Calculated properties

PbMg (space group P-6m2, no. 187) | PBE+D3(BJ)+SOC | computed Eg: 0.00 eV
NaBiF4 (space group R-3m) | LDA | computed Eg: 4.44 eV
Cr3NbTa4C4 (space group Pm, no. 6) | r²SCAN | computed Eg: 0.00 eV
SnIn3 (space group Cmmm, no. 65), under biaxial strain of -0.75% in the (010) plane | revPBE | computed Eg: 0.00 eV; vs measured: unstrained SnIn3 (I4/mmm): band gap 0 eV (a metal, no gap)
ordered Ga0.75Al0.25N (space group Cm, no. 8), under biaxial strain of +1% in the (001) plane | HSE06@PBE | computed Eg: 3.32 eV; vs measured: Ga0.75Al0.25N (alloy, amorphous): optical gap 4.1 eV (film, from transmission cutoff near 300 nm, UV-visible transmission)
beta-quartz SiO2 | WC | computed Eg: 5.61 eV; vs measured: SiO2 (quartz, P3121): band gap 9.0 eV (approximate)
Li5NCl2 (space group R-3m, no. 166), -1.5% axial strain in the [1-100] direction | optB88-vdW | computed Eg: 2.14 eV
KCO2 (space group Pbam, no. 55), under +1.5% shear between [010] and [001] | r²SCAN | computed Eg: 3.16 eV
B2 NiAl (space group Pm-3m), +1% biaxial strain in the (001) plane, other dimensions held | revPBE | computed Eg: 0.00 eV; vs measured: unstrained NiAl (CsCl structure, Pm-3m): band gap 0 eV (metallic, no gap)
chalcopyrite GaAgTe2 | HSE06@PBE | computed Eg: 1.11 eV; vs measured: band gap 1.32 eV (chalcopyrite, 298 K, direct)
NiCo2Fe3 (space group P-3m1, no. 164) | r²SCAN | computed Eg: 0.00 eV
19H-SiC | HSE06@PBE | computed Eg: 2.91 eV; vs measured: SiC (α (wurtzite), P63mc): band gap 3.3 eV (indirect)
ordered Ga0.5Al0.5P0.25As0.75 (space group P-4m2, no. 115) | r²SCAN | computed Eg: 1.59 eV
CdSiPCl (space group P3m1, no. 156) | LDA | computed Eg: 0.00 eV
ordered Bi2S1.5Te1.5, isolated sheet, in-plane uniaxial ε = +3%, ⊥ shortest lattice translation | HSE06 | computed Eg: 1.39 eV
MoZrO5 (space group I4mm, no. 107) | PBEsol | computed Eg: 0.85 eV
ordered Ga0.5Al1.5BAs3 (space group Cm, no. 8), under biaxial strain of -1% in the (001) plane | HSEsol | computed Eg: 1.01 eV
CdO (space group Fm-3m, no. 225), +0.8% axial strain in the [110] direction | WC | computed Eg: 0.00 eV; vs measured: CdO (Fm-3m): optical gap 2.29 eV (polycrystal, direct, Burstein-shifted, electron concentration 0.9 to 1.6e20 cm-3, photocurrent quantum yield spectra)
AsSbSeTe2, isolated sheet | HSE06 | computed Eg: 1.05 eV
Nb5HfN6 (space group C2/m, no. 12) | r²SCAN | computed Eg: 0.00 eV
Ca3SbN (space group Pm-3m, no. 221), -1% axial strain in the [110] direction | revPBE | computed Eg: 0.36 eV
ordered K0.5Rb0.5AuO2 (space group Amm2, no. 38), under biaxial strain of -3% in the (001) plane | PBE+rVV10L | computed Eg: 1.45 eV
KNbO3 (space group Pm-3m) | AM05 | computed Eg: 1.48 eV
ordered AlTe0.25Se0.5S0.25 (space group P3m1, no. 156) | PBE+D3(BJ) | computed Eg: 0.69 eV